DFT results

1. reaction Ru(cymene)(tmm)* → Ru(cymene)* + tmm* on Ru(0001) precovered with 1.9 tmm per nm², 1.59 nm² cell, cymene: p-cymene, tmm: trimethylenemethane: harmonic transition-state theory on rev-vdW-DF2 (remark: this method missed its lab check on clean surfaces' barriers; only an estimate, as no saddle converged; may be too fast, as any rise to the separated fragments isn't counted) log₁₀ of the forward rate constant kf (s⁻¹) at 200 °C -4.8, log₁₀ of the forward rate constant kf (s⁻¹) at 300 °C -1.6, log₁₀ of the forward rate constant kf (s⁻¹) at 400 °C 0.7, log₁₀ of the reaction probability per gas-surface collision at 300 °C, without blocking by the layer -11.3
2. reaction Rh(EtCp)(cod)* + O* → Rh(cyclo[C(CHCH3)CHCHCHCH])(cod)* + OH* on Rh(211) precovered with 7.9 O per nm², 1.78 nm² cell, cod: 1,5-cyclooctadiene: harmonic transition-state theory on rev-vdW-DF2 (remark: this method missed its lab check on clean surfaces' barriers; the layer rearranges into a higher form than its reference, and a lower one may exist; may be too fast, as any rise to the separated fragments isn't counted) 200 °C forward rate constant per site at unit coverages, log10(k/s⁻¹) -1.3, 300 °C forward rate constant per site at unit coverages, log10(k/s⁻¹) 1.0, 400 °C forward rate constant per site at unit coverages, log10(k/s⁻¹) 2.6